Computed values

V2N (P-31m), Re on V's site, rich limits set by the pure elements or spontaneous vacancies, ignoring other compounds by PBEsol on r²SCAN geometries (remark: not checked against measurements) -> solution energy of Re under V-rich conditions, relative to bulk Re 1.71 eV, solution energy of Re under N-rich conditions, relative to bulk Re 0.03 eV
Ni2Al3 (P-3m1), Mo migration by the vacancy mechanism, on Ni's site, paired with a vacancy of Ni by PBEsol on r²SCAN geometries (remark: the same calculation in r2SCAN missed its lab check; an upper bound) -> Q at fixed vacancy concentration 1.56 eV
gaseous In(NMe2)2, name: bis(dimethylamido)indium by G0W0@ωB97X-D3(BJ)//ωB97X-D3(BJ) (remark: not checked against measurements) -> ionisation energy of occupied level 13, counted from the highest, degenerate levels grouped 15.9 eV, ionisation energy of occupied level 14, counted from the highest, degenerate levels grouped 19.5 eV, ionisation energy of occupied level 15, counted from the highest, degenerate levels grouped 22.4 eV, ionisation energy of occupied level 16, counted from the highest, degenerate levels grouped 22.5 eV, ionisation energy of occupied level 17, counted from the highest, degenerate levels grouped 23.8 eV, ionisation energy of occupied level 18, counted from the highest, degenerate levels grouped 27.0 eV
TaN (No. 187), diffusion of interstitial bromine, Br sitting on an N site, N displaced, slowest direction, in-plane (001) by r²SCAN + harmonic transition-state theory (remark: not checked against measurements; the small cell strains the interstitial, raising its energy; the small cell strains the saddle, raising its energy; a lower path may have been missed; most of the impurity would be trapped at vacancies, so a measured diffusivity would be lower; reaching this path from the most stable site may cost more) -> base-10 logarithm of the diffusivity D (m²/s) at 100 °C -88.0, base-10 logarithm of the diffusivity D (m²/s) at 400 °C -51.8, base-10 logarithm of the diffusivity D (m²/s) at 800 °C -35.0, activation energy for diffusion from the Arrhenius slope at 400 °C 6.02 eV, base-10 logarithm of the Arrhenius prefactor for diffusion in m²/s at 400 °C -6.7
ZnTe (No. 216), Fe_Zn center, uncharged, 4 unpaired e⁻ by r²SCAN + T-matrix and Boltzmann transport (remark: this method missed its lab check; leaves out scattering by the defect's spin or reorientation) -> defect concentration n_d that lowers κ_L by 10% at 300 K 1.9e+20 cm^-3
IrSi (No. 62), freestanding 1.66-nm-thick (101)-oriented thin film, 24 atomic planes, Ir termination top and bottom, bulk-truncated d_12(Ir–Si) = 0.21 Å, 300 K, I ∥ [10-1] by PBEsol on rescaled r²SCAN geometries (remark: not checked against measurements; functionals differ widely on its moments) -> ballistic electrical conductance per unit width with a rigid -0.2 eV shift of the Fermi level 7.11 G₀/nm, ballistic electrical conductance per unit width with a rigid -0.1 eV shift of the Fermi level 6.08 G₀/nm, ballistic electrical conductance per unit width with a rigid +0.1 eV shift of the Fermi level 4.60 G₀/nm, ballistic electrical conductance per unit width with a rigid +0.2 eV shift of the Fermi level 4.52 G₀/nm
amorphous Ga2O3, Ga atom (neighbours O at 1.83, 1.88, 1.89 and 1.89 Å; H at 2.19 Å; nearest metal Ga at 2.82 Å; 2.07 Å from the defect) at an O vacancy holding one H (charge 0; as H on metal; the missing O was bonded to 3 Ga; nearest metals Ga at 1.9 Å, Ga at 2.1 Å, Ga at 2.1 Å, Ga at 3.1 Å and Ga at 3.6 Å) by LAK on r²SCAN geometries (remark: a learned potential made the glass; this form is never the stable one in HSE06) -> s-orbital spin population in the atom's PAW sphere 0.013 electrons, p spin population ρ_p inside the atom's PAW sphere 0.008 electrons, on-site d spin population (PAW sphere) 0.000 electrons
HI adsorbed on an aluminum-terminated Al3Ta(110) slab precovered with 6.5 iodine atoms per nm², periodic surface cell of 1.4 square nanometres by RPBE//rev-vdW-DF2 (remark: the same calculation in rev-vdW-DF2 missed its lab check on clean surfaces; an adsorbed state may be short-lived; the layer has a lower arrangement that the search missed) -> change in adsorption energy relative to the clean surface (positive = weaker binding) 0.04 eV
thermal W ALD on W(110) (WCl6/purge/AlH3(N(CH3)3)/purge), doses: 10 Pa for 2 s then 100 Pa for 10 s, with 5 s purges by a mean-field microkinetic model on r²SCAN+rVV10//rev-vdW-DF2 (worse than guessing on published processes) (remark: this model missed its lab check; some by-products' volatility is assumed; saturation is unsure, as dense layers rebuild the surface; no growth of W, with solid C favoured; that may be false, as this functional puts deposition too far uphill; the co-reactant alone keeps depositing its own metal) -> net per-cycle W growth at 200 °C 0.00 atoms/nm²
product complex of the gas-phase reaction Ru(dmpd)2 + SiH(NH2)3 → RuH(dmpd) + Si(NH2)3(CH(C(CH2)(CH3))2), singlet; second reactant: a molecular model of a hydride on nitride; surface modeled: silicon nitride; dmpd: 2,4-dimethylpentadienyl by ωB97X-D3(BJ) -> Si-C bond distance (bond that forms during the reaction) 1.88 Å, Si-C MBO (bond formed on reaction) 1.00
gas-phase abstraction Rh(EtCp)(chd) + CH3 → Rh(cyclo[CH2CHCHCHCHCH])(EtCp) + CH4, chd: 1,3-cyclohexadiene by transition-state theory with Eckart tunneling on r²SCAN-D4//ωB97X-D3(BJ) (remark: not checked against measurements) -> log10(k_∞/cm³ molecule⁻¹ s⁻¹) at 100 °C -14.7, log10(k_∞/cm³ molecule⁻¹ s⁻¹) at 200 °C -14.4, log10(k_∞/cm³ molecule⁻¹ s⁻¹) at 300 °C -14.2, log10(k_∞/cm³ molecule⁻¹ s⁻¹) at 400 °C -14.0
the aqueous cleavage of the Si-O bond of Si(OH)F2-OH by HF, 3 further explicit waters, etchant at 1 mol/L, associative path by PBE0-D3(BJ)/SMD//B3LYP-D4 (remark: this method missed its lab check) -> G(first intermediate, adduct) − G(separated reactants) at 25 °C 13.3 kJ mol⁻¹, ΔG of the second intermediate vs. separated reactants (adduct, 25 °C) 13.0 kJ mol⁻¹, Gibbs free energy of the product complex relative to the separated reactants at 25 °C 12.4 kJ mol⁻¹